Simulation summary

crystal; space group; functional; formation energy [eV per atom]; measured
CaO2; Immm; DFT-r2SCAN; -2.14; CaO2 (I4/mmm): formation enthalpy = -157.5 kcal/mol, or -2.277 eV/atom
AuGaTe2; I-42m; r²SCAN+rVV10; -0.20; -